formula & space group & system & theory & remark & result \\
\hline
Sc6PtS2 & P-62m & - & PET-OMAD-S (machine-learned potential) & without LO-TO splitting & highest optical phonon frequency at Γ 293 1/cm \\
PtAu₅ & #12 & - & DFT-r2SCAN & - & a-axis lattice constant 9.550 angstrom; unit cell dimension b 2.969 angstrom; c-axis length 7.995 angstrom; mass per unit volume 19.05 g/cm^3; average nearest-neighbor distance 2.853 angstrom; conventional unit-cell parameter β 114.8 deg \\
Nb₃C₂ & #127 & - & DFT-r2SCAN & - & mass per unit volume 8.292 g/cm^3; average nearest-neighbor distance 2.317 angstrom; a-axis lattice constant 6.179 angstrom; c-axis length 3.176 angstrom; average C-site bond length (first coordination sphere) 2.309 angstrom \\
Ti₆RuGa₂ & #189 & - & DFT-r2SCAN & - & E_f -0.4 eV/atom \\
Cd₂Zn₅S₇ & #160 & - & MACE-MPA-0 (machine-learned potential) & - & C44 20.71 GPa; νH 0.324; polycrystalline longitudinal elastic wave velocity vl 4.769 km/s; transverse acoustic velocity vT in polycrystalline form 2.433 km/s; θD from elastic constants 290.4 K \\
ZnGaSnBi₃ & #44 & - & r2SCAN+D3(BJ) & - & E_f 0.1 eV/atom \\
W₂Ir₃Pt₃ & #187 & - & DFT-PBEsol & - & mass per unit volume 21.59 g/cm^3; average nearest-neighbor distance 2.728 angstrom; a-axis lattice constant 5.525 angstrom; c-axis length 4.449 angstrom; mean distance between the platinum site and the 12 closest atoms 2.752 angstrom \\
CrAl₃ & #139 & uniaxial [001] strain of +1% & DFT-r2SCAN & not the ground state & electronic density of states near the Fermi level (within about 0.2 eV) 0.313 states/eV per atom; spin polarization near EF -14.55 %; largest atomic spin magnetic moment 2.842 μB \\
Mn₂P & #194 & - & DFT-PBEsol & doubtful: it relaxed to a cell whose proportions differ from the given one's by over 8% & C33 468.2 GPa; C44 157.9 GPa; νH 0.283; polycrystalline longitudinal elastic wave velocity vl 7.418 km/s; transverse acoustic velocity vT in polycrystalline form 4.083 km/s; θD from elastic constants 611.3 K \\
Nb6WSi & Pm-3 & - & SevenNet-0 (machine-learned potential) & - & E_f -0.2 eV/atom \\
Ca₂BiI & #123 & - & WC & - & C33 105.9 GPa; C44 11.91 GPa; νH 0.275; polycrystalline longitudinal elastic wave velocity vl 3.334 km/s; transverse acoustic velocity vT in polycrystalline form 1.859 km/s; θD from elastic constants 192.2 K \\
Pb₂SnHf₃O₉ & #123 & - & DFT-PBEsol & - & volume 14 Å^3/atom \\
BaNiSe₂O₈ & #148 & - & DFT-HSE06 & - & net magnetic moment μ 0.2 μB/atom \\
TaWCo4 & P-3m1 & - & DFT-r2SCAN & - & a-axis lattice constant 4.667 angstrom; c-axis length 7.645 angstrom; mass per unit volume 13.83 g/cm^3; average nearest-neighbor distance 2.447 angstrom \\
Na4CuBr5 & R3m & - & DFT-r2SCAN & - & direction-averaged hole mass mh (harmonic mean) 1.544 m₀ \\
YPdAu₄ & #216 & - & WC & - & electronic density of states near the Fermi level (within about 0.2 eV) 0.546 states/eV per atom \\
Ga6NP4As & P3m1 & - & DFT-PBEsol & - & volume 19 Å^3/atom \\
WPd2Pt & I4/mmm & +4.5% biaxial strain in the (001) plane, other dimensions held & DFT-r2SCAN & - & electronic density of states near the Fermi level (within about 0.2 eV) 0.666 states/eV per atom; average Fermi velocity 4.208 10⁵ m/s; ΔE vs. the undeformed cell 101.8 meV atom⁻¹; mean in-plane stress (negative in compression) 21.38 GPa \\
AuS₂Cl & #20 & uniaxial [100] strain of +1% & DFT (LDA) & - & theoretical Eg (direct) 1.000 eV \\
HgBiP & R3m & - & SevenNet-0 (machine-learned potential) & doubtful: it relaxed to a cell whose proportions differ from the given one's by over 8% & lowest q = 0 optical phonon frequency ν_opt (minus sign if imaginary) 23.02 1/cm \\
Ti₃Si₄C₇ & #160 & - & HLE16 & - & theoretical Eg (direct) 1.467 eV \\
Mg₂ZrHfN₄ & #10 & - & EV93 & - & theoretical energy band gap 1.3 eV \\
MgLi₂SnS₄ & #121 & - & r2SCAN-L & doubtful & direction-averaged hole mass mh (harmonic mean) 0.818 m₀ \\
Sr₃Mg₂Ag₂Sb₄ & #164 & - & DFT-r2SCAN & - & E_f -0.9 eV/atom \\
TaNi₂B₄ & #71 & - & PBEsol+DMFT & - & largest screened d-shell local moment in the paramagnetic phase 0.068 μB; max. instantaneous d moment 1.057 μB; quasiparticle mass renormalisation 1.181 \\
NaLi₃Au₄Br₈ & #166 & +1.2% biaxial strain parallel to (0001) & DFT-HSE06 & - & theoretical energy band gap 4.0 eV \\
LuAgS₂ & #109 & - & DFT-PBEsol & - & effective mass of electrons 0.24 m₀ \\
Sc3Cu2Ag3 & P-62m & - & DFT-PBEsol & - & E_f -0.3 eV/atom \\
Cd4HgSe2Te3 & R3m & at 2 GPa & DFT-HSE06 & - & volume 31 Å^3/atom \\
TaCo₄Au & #216 & treated as non-magnetic & DFT-PBEsol & - & electronic density of states near the Fermi level (within about 0.2 eV) 1.861 states/eV per atom; energy relative to the ferromagnetically initialized state 28.81 meV per Co atom \\
Fe₅Ni₇ & #65 & - & MACE-MPA-0 (machine-learned potential) & - & arithmetic mean of the Voigt and Reuss shear moduli 75.66 GPa; VRH-averaged elastic modulus E 198.6 GPa; νH 0.312; polycrystalline longitudinal elastic wave velocity vl 5.753 km/s; transverse acoustic velocity vT in polycrystalline form 3.005 km/s; θD from elastic constants 444.7 K \\
Sr2ZrPdO6 & Fm-3m & - & TASK & - & direction-averaged hole mass mh (harmonic mean) 1.829 m₀ \\